Computed values

compound & space group & method & convex hull distance ΔE_hull [meV/atom] & calculated density [g/cm³] \\
\hline
MnP3O9 & P-1 & r2SCAN+U & 52 & 2.99 \\